r²SCAN predicts that the (211) face of NiNb4Ge (P4/mcc) (spin polarisation off) has a surface energy σ of 2.35 J m-2.

r2SCAN+rVV10 predicts that the (001) face of CuPrSrSe3 (Pnma) has a surface energy σ of 0.70 J m-2.

r2SCAN+rVV10 gives the (001) face of LiGeNbO5 (Pnma) a surface energy σ of 0.93 J m-2.

r2SCAN+rVV10 gives the (102) face of ScAsTe (Pnma) (remark: may be polar) a surface energy σ of 0.79 J m-2.

r2SCAN+rVV10 gives the (112) face of InTe5 (Cm) a surface energy σ of 0.26 J m-2.

r²SCAN gives the (311) face of Fe4ZrY (F-43m) a surface energy σ of 1.90 J m-2.

r²SCAN gives the (112) face of Rh3LaP (I4mm) a surface energy σ of 1.42 J m-2.

r2SCAN+rVV10 predicts that the (110) surface of Hg3ZnSe4 (I-42m) has a surface energy σ of 0.36 J m-2.

GGA-PBEsol predicts that the (20-21) face of Pb3BaLi2 (P6/mmm) has a surface energy σ of 0.57 J m-2.

r²SCAN predicts that the (100) surface of Li2Ca6Zn (Fmmm) has a surface energy σ of 0.51 J m-2.

r²SCAN gives the (321) face of AlV6Ge (Pm-3) a surface energy σ of 2.33 J m-2.

r²SCAN predicts that the (11-23) face of anti-NiAs-type rhodium monoboride has a surface energy σ of 2.15 J m-2.